When the (10-10) surface of PtCu2 (space group P-3m1) (9.2 Å film) is calculated with TM (remark: doubtful: it includes the strain energy of another functional's geometry), the surface energy is 2.25 J/m².

We ran r²SCAN on a (010) slab of strontium calcium sulfide (SrCa5S6) (space group C2/m) (18.1 Å thick) and found that its surface energy is 1.06 J/m².

We ran vdW-DF-cx on a (11-20) slab of Cd3S2Te (space group P3m1) (4.3 Å thick) (remark: doubtful: it includes the strain energy of another functional's geometry) and found that its surface energy is 0.38 J/m².

We ran HISS on the (100) surface of Hf2Mo3Si4 (space group P21/c) (12.5 Å film) (remark: doubtful: it includes the strain energy of another functional's geometry) and found that its surface energy is 2.10 J/m².

We ran HSE on the (11-20) surface of Ca2LaBiO6 (space group R-3) (12.0 Å film) and found that its surface energy is 0.89 J/m².

When the (001) surface of RhSn4 (space group I41/acd) (11.6 Å film) is calculated with r²SCAN, the surface energy is 0.58 J/m².

We ran HSE on a (100) slab of PdCuIn4 intermetallic (space group I422) (13.2 Å thick) (remark: doubtful: it includes the strain energy of another functional's geometry) and found that its surface energy is 0.81 J/m².

We ran r²SCAN on a (001) slab of strontium palladium silicide (SrPd4Si2) (space group P4_2/mnm) (5.6 Å thick) and found that its surface energy is 1.32 J/m².

We ran vdW-DF2 on a (11-20) slab of ordered Rb0.5Na0.5HgBr3 (space group R-3) (7.1 Å thick) (remark: doubtful: it includes the strain energy of another functional's geometry) and found that its surface energy is 0.10 J/m².

When the (001) surface of YCu4 (space group I4/mmm) (8.9 Å film) is calculated with PET-OMAD-S (machine-learned potential), the surface energy is 1.18 J/m².

We ran HSEsol on a (110) slab of titanium aluminum oxide (Ti3AlO) (space group Cmcm) (11.6 Å thick) (remark: doubtful: it includes the strain energy of another functional's geometry) and found that its surface energy is 2.38 J/m².

When a (11-20) slab of ordered V2In0.5Ga0.5C (space group P-6m2) (5.9 Å thick) is calculated with r²SCAN, the surface energy is 2.51 J/m².

We ran SevenNet-0 (machine-learned potential) on a (10-11) slab of V4Cr intermetallic (space group R-3m) (3.4 Å thick) and found that its surface energy is 3.48 J/m².

We ran GGA-PBEsol on a (010) slab of strontium magnesium hydride (SrMgH4) (space group Cmc2_1) (13.3 Å thick) and found that its surface energy is 0.38 J/m².

When the (001) surface of YAuSi (space group Pnma) (15.4 Å film) is calculated with optB88-vdW (remark: doubtful: it includes the strain energy of another functional's geometry), the surface energy is 1.72 J/m².

We ran r²SCAN on a (11-20) slab of zirconium gold gallium nitride (Zr4AuGaN2) (space group P-6m2) (8.1 Å thick) and found that its surface energy is 1.80 J/m².

We ran AM05 on a (110) slab of strontium osmium hydride (Sr2OsH6) (space group Fm-3m) (8.0 Å thick) (remark: doubtful: it includes the strain energy of another functional's geometry) and found that its surface energy is 0.77 J/m².

When a (001) slab of lithium ruthenium oxide (LiRuO3) (space group Pnma) (10.0 Å thick) is calculated with HSE (remark: doubtful: it includes the strain energy of another functional's geometry), the surface energy is 0.35 J/m².

We ran PET-OMat-S (machine-learned potential) on a (110) slab of Pd8ZnIn2 intermetallic (space group C2/m) (7.8 Å thick) and found that its surface energy is 1.33 J/m².

We ran HSE on a (100) slab of palladium gold telluride (Pd5Au2Te) (space group I4/mmm) (8.1 Å thick) (remark: doubtful: it includes the strain energy of another functional's geometry) and found that its surface energy is 1.05 J/m².

When a (110) slab of CdSbO2Cl (space group P2_1/m) (9.9 Å thick) is calculated with DFT-LDA (remark: doubtful: it includes the strain energy of another functional's geometry), the surface energy is 0.56 J/m².

When a (100) slab of Ta3Mo5 intermetallic (space group I4/mmm) (9.0 Å thick) is calculated with EAM (force field), the surface energy is 2.18 J/m².

We ran GGA-PBEsol on the (110) surface of WMoAl2 (space group P4mm) (6.8 Å film) and found that its surface energy is 2.11 J/m².

We ran r²SCAN on a (10-10) slab of magnesium zinc oxide (MgZn2O3) (space group P-3m1) (5.2 Å thick) and found that its surface energy is 2.44 J/m².